Simulation summary

Compound & Space group & Method & Remark & Formation energy [eV/atom] & lab value \\
\hline
V$_6$GeSn & Pm$\bar{3}$, cubic & HSE & doubtful: it includes the strain energy of another functional's geometry & -0.3 & - \\
Rb$_2$SiF$_2$Cl$_4$ & C2/m, monoclinic & BLYP & doubtful: it includes the strain energy of another functional's geometry & -2.0 & - \\
CoSb$_2$ & I4/mcm, tetragonal & r²SCAN & - & 0.3 & CoSb2 (P21/c): formation enthalpy = -13 kcal/mol, or -0.188 eV/atom (single crystal, 298 K) \\
Ba$_2$InSn$_3$ & Cm, monoclinic & PET-OMat-S (machine-learned potential) & - & -0.5 & - \\
HfMoGe$_2$ & R$\bar{3}$m, rhombohedral & HSE & - & -0.1 & - \\
Cd$_5$HgSe$_3$Te$_3$ & P3m1, trigonal & r2SCAN+D4 & - & -0.6 & - \\
Cs2Na2SeIBr & I4mm & r²SCAN & - & -1.6 & - \\
Ca$_4$SeTe$_3$ & R3m, rhombohedral & PET-OMat-S (machine-learned potential) & - & -1.5 & - \\
Nb$_2$O$_2$IBr$_3$ & P1, triclinic & TM & doubtful: it includes the strain energy of another functional's geometry & -1.7 & - \\
HgMg3O4 & P-4m2 & optB88-vdW & - & -2.3 & - \\
LaPdAs$_2$ & R$\bar{3}$m, rhombohedral & PET-MAD-S 1.6 (machine-learned potential) & doubtful: it relaxed to a cell whose proportions differ from the given one's by over 8% & -0.9 & - \\
YSc$_2$Ni$_3$ & P4/mmm, tetragonal & GGA-PBEsol & - & -0.4 & - \\
YZrO$_2$ & P4/mmm, tetragonal & vdW-DF-cx & - & -2.8 & - \\
RbPN2 & I4/mcm & r²SCAN & - & 0.0 & - \\
Ti$_3$NbC$_2$N$_2$ & Cmmm, orthorhombic & optB88-vdW & doubtful: it includes the strain energy of another functional's geometry & -1.4 & - \\
Be$_3$Hg$_2$ZnS$_6$ & P3m1, trigonal & revTPSS & doubtful: it includes the strain energy of another functional's geometry & -0.6 & - \\
Nb6MoPt & Pm-3 & PET-OMat-S (machine-learned potential) & - & -0.2 & - \\
Ag6AsPS8 & Pm & PET-MAD-S 1.6 (machine-learned potential) & - & -0.2 & - \\
W$_2$Nb$_2$CN & P3m1, trigonal & RPA@r2SCAN & - & -0.3 & - \\
Fe$_3$Al$_2$Si & P$\bar{3}$m1, trigonal & PET-OMat-S (machine-learned potential) & - & -0.4 & - \\
BaNi2Si2 & C2/m & r²SCAN & - & -0.6 & - \\
Ti$_2$TaNb$_3$ & Cmmm, orthorhombic & HSE & - & 0.1 & - \\
PbAg$_2$Se$_2$ & I4/mmm, tetragonal & GGA-PBEsol & - & -0.2 & - \\
MgCd4Hg3Se8 & P3m1 & N12 & - & -0.5 & - \\
Mg$_2$LaS$_3$ & P$\bar{3}$m1, trigonal & r²SCAN & - & -1.8 & - \\
Cu$_2$TiTe$_3$ & Imm2, orthorhombic & HSE & - & -0.4 & - \\
Na$_2$TiO$_3$ & C2/c, monoclinic & GGA-PBEsol & - & -2.5 & Na2TiO3 (A): formation enthalpy = -1576.1 kJ/mol, or -2.7226 eV/atom (298 K) \\
Sc$_6$BiSbPS$_3$ & C2, monoclinic & SCAN & doubtful: it includes the strain energy of another functional's geometry & -1.6 & - \\
CsBaF$_3$ & R3c, rhombohedral & r2SCAN+SOC & - & -3.6 & - \\
CsRbLi$_4$Bi$_2$ & Pmm2, orthorhombic & AM05 & - & -0.5 & - \\
ScNbIn & I4mm, tetragonal & rev-vdW-DF2 & doubtful: it includes the strain energy of another functional's geometry & 0.0 & - \\
CsKRb$_2$Br$_4$F$_4$ & Amm2, orthorhombic & vdW-DF3-opt1 & doubtful: it includes the strain energy of another functional's geometry & -2.0 & - \\